Calculated properties

r2SCAN predicts that PtCu2Zn8 (space group Imm2) has a Fermi-level density of states of 0.25 per eV per atom.
r2SCAN shifted to the HSE06 gap gives AgC4PN4F2 (space group Pbcm) an a-axis refractive index at 589 nm of 1.59, a nb(589 nm) of 1.67 and a refractive index along the c axis at 589 nm of 1.60.